DFT results

monoclinic InCu7O4 [C2/m], (100) biaxial strain, ε = -3% by DFT-PBEsol -> strain energy Es 2.890 meV per atom, mean in-plane stress (negative in compression) -1.077 GPa
hexagonal titanium monoselenide (TiSe) [P63/mmc], (0001) biaxial strain, ε = +2.4% by SevenNet-l3i5 (machine-learned potential) -> strain energy Es 8.024 meV per atom, mean in-plane stress (negative in compression) 2.747 GPa
Heusler YbAu2In, (111) biaxial strain, ε = +1.5% by CHGNet 0.3.0 (machine-learned potential) -> strain energy Es 0.764 meV per atom, mean in-plane stress (negative in compression) 0.472 GPa
anatase (titanium dioxide), (110) biaxial strain, ε = -3% by Buckingham (force field) -> strain energy Es 13.52 meV per atom, mean in-plane stress (negative in compression) -6.533 GPa
trigonal Ag2PbAsI [P3m1], (0001) biaxial strain, ε = -0.75% by MACE-MPA-0 (machine-learned potential) -> strain energy Es 0.501 meV per atom, mean in-plane stress (negative in compression) -0.367 GPa
BaTiO3 [Amm2], +1% biaxial strain in the (001) plane by SevenNet-l3i5 (machine-learned potential) -> strain energy Es 2.400 meV per atom, mean in-plane stress (negative in compression) 2.784 GPa
GaAl3As4 [Amm2], +2.4% biaxial strain in the (100) plane by GFN1-xTB (tight binding) -> strain energy Es 9.196 meV per atom, mean in-plane stress (negative in compression) 2.709 GPa
CsGaS2-mC16, under uniaxial strain of +1% in the [010] direction, other dimensions fixed by DFT-PBE -> strain energy Es 0.013 meV per atom, uniaxial stress (+ tensile, − compressive) 0.185 GPa
MgO [Fm-3m], -1.2% biaxial strain in the (111) plane by rigid-ion Morse (force field) -> strain energy Es 3.040 meV per atom, mean in-plane stress (negative in compression) -4.344 GPa
orthorhombic ordered Ta0.75Nb0.25C [Cmmm], under uniaxial strain of -3% in the [010] direction, other dimensions fixed by MACE-MPA-0 (machine-learned potential) -> strain energy Es 25.60 meV per atom, uniaxial stress (+ tensile, − compressive) -25.59 GPa
cubic Mg4VN4 [P-43m], (110) biaxial strain, ε = +2.4% by PET-OMat-S (machine-learned potential) -> strain energy Es 10.93 meV per atom, mean in-plane stress (negative in compression) 5.743 GPa
orthorhombic ordered Sn0.5Si0.5O2 [Cmmm], (010) biaxial strain, ε = +2% by rigid-ion Morse (force field) -> strain energy Es 16.41 meV per atom, mean in-plane stress (negative in compression) 12.51 GPa
WSeTe, 2D sheet, under an in-plane biaxial strain of +1.2% by DFT-PBEsol -> strain energy Es 3.705 meV per atom, average in-plane stress σ2D (+ tensile, − compressive) 1.482 N/m
trigonal W2MoO9 [P-3m1], (0001) biaxial strain, ε = +1.5% by PET-MAD-S 1.6 (machine-learned potential) -> strain energy Es 5.098 meV per atom, mean in-plane stress (negative in compression) 4.057 GPa
orthorhombic ordered Ge0.375Si0.625 [Pmm2], (001) biaxial strain, ε = +4.5% by DFT-PBEsol -> strain energy Es 36.83 meV per atom, mean in-plane stress (negative in compression) 5.859 GPa
cubic Ag2Cu3Se4 [P-43m], (001) plane strained biaxially by +1.6%, remaining dimensions unchanged by DFT (LDA) -> strain energy Es 5.214 meV per atom, mean in-plane stress (negative in compression) 2.358 GPa
rhombohedral Li2SbNbO6 [R-3], -2% uniaxial strain parallel to [11-20] by PW91 (remark: doubtful: it includes the strain energy of another functional's geometry) -> strain energy Es 5.935 meV per atom
tetragonal ordered Hf0.75Zr0.25O2 [P-4m2], (100) biaxial strain, ε = -1% by PET-MAD-S 1.6 (machine-learned potential) -> strain energy Es 2.131 meV per atom, mean in-plane stress (negative in compression) -3.190 GPa
SnO, sheet, -0.5% biaxial strain in its plane by DFT (LDA) -> strain energy Es 0.324 meV per atom, average in-plane stress σ2D (+ tensile, − compressive) -0.269 N/m
ThCr2Si2-type LaCo2P2 [I4/mmm], (110) biaxial strain, ε = +1% by SevenNet-l3i5 (machine-learned potential) -> strain energy Es 1.671 meV per atom, mean in-plane stress (negative in compression) 1.661 GPa
tetragonal ordered Sn0.3Si0.7 [I-4m2], +1.5% uniaxial strain parallel to [001] by PET-OMAD-S (machine-learned potential) -> strain energy Es 0.970 meV per atom, uniaxial stress (+ tensile, − compressive) 0.924 GPa
orthorhombic ordered W0.75Mo0.25S2 [Imm2], under uniaxial strain of +2% in the [100] direction, other dimensions fixed by MACE-MPA-0+D3(BJ) (machine-learned potential) -> strain energy Es 5.839 meV per atom, uniaxial stress (+ tensile, − compressive) 5.045 GPa
tetragonal ordered Hf0.4Zr0.6O2 [I4/mmm], (001) plane strained biaxially by +3.6%, remaining dimensions unchanged by MACE-MPA-0 (machine-learned potential) -> strain energy Es 52.39 meV per atom, mean in-plane stress (negative in compression) 19.48 GPa
orthorhombic Pd5Al3 [Pbam], (010) biaxial strain, ε = -3% by PET-OMat-S (machine-learned potential) -> strain energy Es 20.99 meV per atom, mean in-plane stress (negative in compression) -7.962 GPa